Calculated properties

| Crystal | Method | Remark | Enthalpy of reaction at 298 K [kJ/mol] |
|---|---|---|---|
| reaction IrCl(CO)3(g) + SiH3N(CH3)2(g) → Ir(N(CH3)2)(CO)3(g) + SiH3Cl(g) (ligand exchange) | CCSD(T)//ωB97X-D3(BJ) | not checked against measurements | 45.3 |